{"formula": "Rb2ScInF6", "sg": "Fm-3m", "case": "(111) surface", "xc": "r²SCAN", "IP [eV]": 4.60}
{"formula": "CsSrBi", "sg": "Pnma", "case": "(101) surface", "xc": "r2SCAN+rVV10", "IP [eV]": 2.40}
{"formula": "ordered Mg0.5Zn0.5S(102) surface", "sg": "I-42d", "xc": "r²SCAN", "IP [eV]": 6.53}
{"formula": "Sr2Mn2ZnAs2O2(105) surface", "sg": "I4/mmm", "xc": "r²SCAN", "IP [eV]": 3.52}
{"formula": "Be4As2S(11-20) surface", "sg": "P3m1", "xc": "r2SCAN+rVV10", "IP [eV]": 5.01}
{"formula": "Cs2Au2Hg(110) surface", "sg": "I4/mmm", "xc": "r²SCAN", "IP [eV]": 3.52}
{"formula": "Cs2SrCdI6(010) surface", "sg": "P21/c", "xc": "r2SCAN+rVV10", "IP [eV]": 6.59}
{"formula": "KNa2Sb(111) surface", "sg": "Fm-3m", "xc": "r²SCAN", "IP [eV]": 2.16}
{"formula": "chalcopyrite ZnSnAs2(110) surface", "sg": "I-42d", "xc": "r2SCAN+rVV10", "IP [eV]": 5.08}
{"formula": "BaMoO3F2(1-10) surface", "sg": "P-1", "xc": "r²SCAN", "IP [eV]": 7.63}
{"formula": "Cs2LaF5(110) surface", "sg": "Cmcm", "xc": "r²SCAN", "IP [eV]": 6.85}
{"formula": "Mg2CdTe3(010) surface", "sg": "Cc", "xc": "r2SCAN+rVV10", "IP [eV]": 6.00}
{"formula": "MgMn4Te5(001) surface", "sg": "I4/mmm", "xc": "r2SCAN+rVV10", "IP [eV]": 4.61}
{"formula": "NaF3(01-12) surface", "sg": "R-3m", "xc": "r²SCAN", "IP [eV]": 8.86}
{"formula": "chalcopyrite-type LiPN2(110) surface", "xc": "r²SCAN", "IP [eV]": 6.32}
{"formula": "rutile GeO2(100) surface", "sg": "P42/mnm", "xc": "r²SCAN", "IP [eV]": 8.71}